Calculated properties

With r2SCAN meta-GGA, we obtain for CdP2Rb4 in R-3m, No. 166 a density of 3.015 g/cm³, a mean distance to the nearest neighbour of 3.007 Å, a lattice constant a of 5.957 Å, a lattice constant c of 27.76 Å and a mean distance from the Cd site to its 2 nearest neighbours of 2.401 Å.

With LDA+U, we obtain for AgBa2FO2 in R-3m, No. 166 a bulk modulus of 59 GPa.

With vdW-DF2, we obtain for Nb2Au3 in Immm a density of states within about 0.2 eV of the Fermi level of 0.740 states/eV per atom.

Calculations on RbAgZnS2 in C2/c with r2SCAN meta-GGA yield a density of 4.470 g/cm³, a mean distance to the nearest neighbour of 2.614 Å, a lattice constant a of 7.901 Å, a lattice constant b of 11.12 Å, a lattice constant c of 6.483 Å and a β of the conventional cell of 122.7 °.

With SevenNet-l3i5 (machine-learned potential), we obtain for AuLuO2 in P6_3/mmc, No. 194 a lowest optical phonon at the zone centre (negative if imaginary) of 23.89 cm⁻¹.

Calculations on Rb2LiRhBr6 in P-3m1 (+3% uniaxial strain along [11-20]) with r2SCAN meta-GGA yield an energy relative to the unstrained cell of 1.793 meV/atom and a uniaxial stress, positive in tension of 0.598 GPa.

Calculations on La2OSTe in Ima2, No. 46 with r2SCAN meta-GGA yield a mean distance from Te to its 7 nearest neighbours of 3.270 Å.

With CHGNet 0.3.0 (machine-learned potential), we obtain for As4Ga2In5Sb3 in R3m, No. 160 (-3.6% strain along [0001], no Poisson relaxation) (remark: without LO-TO splitting) a highest zone-center phonon frequency of 179 cm⁻¹.

Calculations on Cl4F2GeRb2 in C2/m, No. 12 with AM05 yield a volume of 25.0 Å³ per atom.

Calculations on GaIn3S3Se in Pm, No. 6 (-3% (001) biaxial strain, out-of-plane dimension fixed) with r2SCAN meta-GGA (remark: without LO-TO splitting) yield a highest zone-center phonon frequency of 348 cm⁻¹.

With PBEsol+SOC, we obtain for Ag3DyGa2 in P6/mmm, No. 191 (with the lattice vectors of DyCu3Ga2) a net magnetic moment of 0.79 μB per atom.

Calculations on AgNbZn2 in P4/mmm, No. 123 with WC yield a volume of 15.4 Å³ per atom.